DFT results

- CrB-type CaSi (Cmcm), (100) surface, 6.7 Å film: DFT (PBEsol) average DOS within approximately ±0.2 eV of the Fermi level 0.771 states/eV per atom